Computed values

hexagonal Li2O2 [P63/mmc] by PBEsol, with HSE06's band energies -> ab-plane electron mobility μe for tetragonal, trigonal or hexagonal symmetry 12 cm² V⁻¹ s⁻¹